DFT results

[r2SCAN] amorphous In-Zn oxide (In:Zn = 1:5), O atom (bonded to 1 In and 3 Zn; 3.13 Å from the defect) at interstitial H (charge -1; as H on metal; nearest metals Zn at 1.7 Å, Zn at 1.7 Å, In at 2.7 Å, In at 3.0 Å and Zn at 3.0 Å) (remark: such values missed their lab check; a learned potential made the glass; usually not the lowest form at this charge): C_Q(¹⁷O) = -1.94 MHz, electric field gradient asymmetry parameter = 0.52
[HSE06 on r²SCAN geometries] amorphous oxide with a metal composition of In:Ga:Zn = 4:1:1, O atom (bonded to 1 In and 2 Zn; 2.97 Å from the defect) at interstitial H (charge +1; as a hydroxyl; nearest metals In at 2.7 Å, Ga at 2.7 Å, In at 2.7 Å, In at 2.8 Å and In at 2.9 Å) (remark: such values missed their lab check; a learned potential made the glass; the sign means little, as η is near 1): C_Q(¹⁷O) = -4.24 MHz
[LAK on r²SCAN geometries] amorphous oxide with a metal composition of In:Ga:Zn = 10:1:1, O atom (bonded to 2 In and 1 Ga; 3.09 Å from the defect) at interstitial H (charge +1; as a hydroxyl; nearest metals In at 2.5 Å, In at 2.6 Å, In at 2.7 Å, In at 2.9 Å and In at 3.1 Å) (remark: such values missed their lab check; a learned potential made the glass; includes a lasting rearrangement of the glass): C_Q(¹⁷O) = 2.71 MHz
[HSE06 on r²SCAN geometries] indium gallium oxide (amorphous, 1 In per 5 Ga), O atom (bonded to 2 In and 1 Ga; 3.16 Å from the defect) at an O vacancy (charge +2; the missing O was bonded to 2 In and 2 Ga; nearest metals Ga at 2.0 Å, In at 2.4 Å, In at 3.0 Å, Ga at 3.1 Å and In at 3.3 Å) (remark: such values missed their lab check; a learned potential made the glass; includes a lasting rearrangement of the glass): C_Q(¹⁷O) = 4.99 MHz
[r2SCAN] amorphous oxide with a metal composition of In:Ga:Zn = 3:2:1, O atom (bonded to 2 In, 1 Ga and 1 Zn; 3.24 Å from the defect) at an O vacancy holding one H (charge -1; as H on metal; the missing O was bonded to 3 In and 1 Ga; nearest metals Ga at 2.0 Å, In at 2.3 Å, In at 2.3 Å, In at 2.8 Å and Zn at 3.5 Å) (remark: such values missed their lab check; a learned potential made the glass; it may ionize in a larger cell; metals trap two of the electrons, and in HSE06 such forms are almost never as stable as charge +1; includes a lasting rearrangement of the glass): C_Q(¹⁷O) = -3.89 MHz, electric field gradient asymmetry parameter = 0.11
[r2SCAN] amorphous In-Ga-Zn oxide (In:Ga:Zn = 2:1:1), O atom (bonded to 3 In and 1 Zn; to 1 In, 1 Ga and 1 Zn without the defect; 3.36 Å from the defect) at interstitial H (charge -1; as a hydroxyl; nearest metals Ga at 2.4 Å, Zn at 2.6 Å, Ga at 2.6 Å, Ga at 2.6 Å and In at 2.9 Å) (remark: such values missed their lab check; a learned potential made the glass; the structure isn't a minimum in HSE06; metals trap two of the electrons, and in HSE06 such forms are almost never as stable as charge +1; includes a lasting rearrangement of the glass): C_Q(¹⁷O) = -0.88 MHz, electric field gradient asymmetry parameter = 0.51
[HSE06 on r²SCAN geometries] amorphous oxide with a metal composition of In:Ga:Zn = 1:4:1, O atom (bonded to 2 Ga and 1 Zn at 1.88 to 1.91 Å), quenched, defect-free, sample ID 2 (remark: such values missed their lab check; a learned potential made the glass): C_Q(¹⁷O) = 6.30 MHz
[r2SCAN] amorphous oxide with a metal composition of In:Ga:Zn = 2:3:1, O atom (bonded to 2 In, 1 Ga and 1 Zn; 3.59 Å from the defect) at interstitial H (charge -1; as a hydroxyl; nearest metals Ga at 2.3 Å, Ga at 2.4 Å, Ga at 2.5 Å, In at 2.5 Å and In at 2.8 Å) (remark: such values missed their lab check; a learned potential made the glass; it may ionize in a larger cell; metals trap two of the electrons, and in HSE06 such forms are almost never as stable as charge +1): C_Q(¹⁷O) = 3.03 MHz, electric field gradient asymmetry parameter = 0.30
[LAK on r²SCAN geometries] amorphous-phase InGaZnO4, O atom (bonded to 2 Ga and 1 Zn; 3.10 Å from the defect) at interstitial H (charge -1; as a hydroxyl; nearest metals Ga at 2.5 Å, Ga at 2.7 Å, In at 2.8 Å, Ga at 3.2 Å and Zn at 3.2 Å) (remark: such values missed their lab check; a learned potential made the glass; it may ionize in a larger cell; metals trap two of the electrons, and in HSE06 such forms are almost never as stable as charge +1; includes a lasting rearrangement of the glass): C_Q(¹⁷O) = 4.40 MHz
[r2SCAN] amorphous oxide with a metal composition of In:Ga:Zn = 2:2:1, O atom (bonded to 1 In and 2 Ga; 3.34 Å from the defect) at interstitial H (charge -1; as H on metal; nearest metals Ga at 1.5 Å, Ga at 2.5 Å, In at 2.6 Å, In at 3.0 Å and In at 3.1 Å) (remark: such values missed their lab check; a learned potential made the glass; usually not the lowest form at this charge; includes a lasting rearrangement of the glass): C_Q(¹⁷O) = 2.63 MHz, electric field gradient asymmetry parameter = 0.82
[LAK on r²SCAN geometries] gallium zinc oxide (amorphous, 5 Ga per 1 Zn), O atom (bonded to 3 Ga; 2.55 Å from the defect) at interstitial H (charge -1; as H on metal; nearest metals Ga at 1.6 Å, Ga at 2.5 Å, Ga at 2.8 Å, Ga at 3.0 Å and Ga at 3.3 Å) (remark: such values missed their lab check; a learned potential made the glass; usually not the lowest form at this charge): C_Q(¹⁷O) = 4.49 MHz
[r²SCAN with semicore states] amorphous oxide with a metal composition of In:Ga:Zn = 1:3:2, O atom (bonded to 2 Ga and 1 Zn at 1.86 to 1.90 Å), quenched, defect-free, sample ID 3 (remark: such values missed their lab check; a learned potential made the glass): C_Q(¹⁷O) = 6.17 MHz